First-principles data

monoclinic Pb2Se11 (space group P2_1, #4) was studied in r2SCAN+rVV10, where its shear modulus G equals 10 GPa and its Young modulus equals 27 GPa. Within HSEsol, monoclinic HgZnAs4 (space group Pc, #7) is found to have a calculated min. direct gap of 1.26 eV, a calculated Eg^SOC of 1.20 eV, a crystallographic density Dx of 6.37 g/cm^3 and a ΔE vs. competing phases of 9 meV atom⁻¹. Within r²SCAN, trigonal Cu2CoAlO4 (space group P-3m1, #164) is found to have a shear modulus G of 83 GPa and a Young modulus of 219 GPa. Within r2SCAN+rVV10, the (110) surface of ThTc3C (space group Pm-3m) is found to have a WF of 3.85 eV. Within Meep, on r2SCAN with the gap of HSE06, cubic WN2 (space group Fd-3m, #227) is found to have an efficiency η of a metalens zone (λ = 532 nm) of 10 %. TiNiSi-type MnCoGe was studied in GGA-PBEsol, where its shear modulus G equals 70 GPa and its Young modulus equals 184 GPa. Within GGA-PBEsol, rhombohedral YBiCl6 (space group R3, #146) is found to have a calculated energy band gap of 4.22 eV. rhombohedral NiMn4O5 (space group R-3m, #166) was studied in r2SCAN+U, where its volume per atom equals 10.6 Å³ per atom. ScTiN2 (space group P4/mmm) was studied in r²SCAN, where its shear modulus G equals 193 GPa and its Young modulus equals 461 GPa. cubic Ba3CdTi4O12 (space group Im-3m, #229) was studied in HSE06, of the electrons alone, at long wavelengths, where its birefringence Δn equals 0.000 and its optical refractive index equals 2.358. A (100)-oriented surface of rocksalt SnAs was studied in r²SCAN, where its WF equals 4.28 eV. tetragonal LiBSe2 (space group P-4m2, #115) was studied in r2SCAN+rVV10, where its volume per atom equals 17.5 Å³ per atom. columbite-type CdV2O6 was studied in r2SCAN+U, where its shear modulus G equals 48 GPa and its Young modulus equals 129 GPa. triclinic OsMo2Te4 (space group P-1, #2) (temperature: 300) was studied in r2SCAN+rVV10, where its largest principal value of the r2SCAN BTE lattice thermal conductivity tensor at room temperature equals 7.89 W/mK, its average lattice thermal conductivity κL at room temperature without isotope scattering (Boltzmann transport equation, r2SCAN) equals 7.57 W/mK, its four-phonon (4ph) share of scattering among the phonons responsible for heat transport at room temperature from the Peierls–Boltzmann equation in r2SCAN equals 1.9 %, its thermal-conductivity-weighted median phonon mean free path at room temperature from r2SCAN BTE calculations equals 160.9 nm, its phononic thermal conductivity κph parallel to the crystallographic a axis at room temperature from the BTE at the r2SCAN level equals 7.40 W/mK and its r2SCAN lattice thermal conductivity κL in the b direction at room temperature from the phonon Boltzmann equation equals 7.46 W/mK. Within r2SCAN+rVV10, monoclinic NaAlSn5 (space group P2_1, #4) is found to have a phononic thermal conductivity κph parallel to the crystallographic a axis at room temperature from the BTE at the r2SCAN level of 1.42 W/mK, a r2SCAN lattice thermal conductivity κL in the b direction at room temperature from the phonon Boltzmann equation of 1.37 W/mK, a lattice thermal conductivity along the c axis at room temperature (BTE, r2SCAN) of 1.31 W/mK, a thermal-conductivity-weighted median phonon mean free path at room temperature from r2SCAN BTE calculations of 82.4 nm, an average lattice thermal conductivity κL at room temperature without isotope scattering (Boltzmann transport equation, r2SCAN) of 1.34 W/mK and a four-phonon (4ph) share of scattering among the phonons responsible for heat transport at room temperature from the Peierls–Boltzmann equation in r2SCAN of 11.1 %. Within r²SCAN, hexagonal K6MgCl8 (space group P6_3/mmc, #194) is found to have an E_f of -2.21 eV/atom.